Computed values

When FeMoBr6 (P-31m) is calculated with r²SCAN+U, the max. atomic moment is 3.98 μ_B and the net magnetization is 0.00 T.
We ran r²SCAN+rVV10 on Cs2Pb2S3 (R-3m) and found that its density ρ is 4.55 g/cm³, its energy above the convex hull of competing phases is 99 meV per atom and its cohesive energy is 3.29 eV atom⁻¹.
When PdBeSi (P-62m) is calculated with r2SCAN, the V/N is 12.7 A^3/atom.
We ran r2SCAN on Ac2HAsO2 (P3m1) and found that its density ρ is 7.76 g/cm³ and its energy above the convex hull of competing phases is 95 meV per atom.